Simulation summary

We ran r²SCAN+rVV10 on the band of the symmetric C-H stretch of CH2 bonded to two C (mixed with the C-H stretch of CH bonded to two C and Ir; the higher in wavenumber of 2 such; 2 modes per cell) at the reacting site after the step O-H* + Ir(EtCp)(cod) → O-Ir(cod)* + EtCpH (cod = 1,5-cyclooctadiene) on α-cristobalite SiO2(101) surface with 4.9 single silanol groups per nm² (1.6 nm² per periodic cell) (remark: such values missed their lab check in r2SCAN+rVV10; the product may have lower forms) and found that its intensity-weighted centroid of the harmonic frequencies is 3032 cm-1, its 0→1 transition wavenumber (Morse oscillator estimate) is 2900 cm-1 and its harmonic frequency of the deuterated isotopologue (D replacing H) is 2206 cm-1.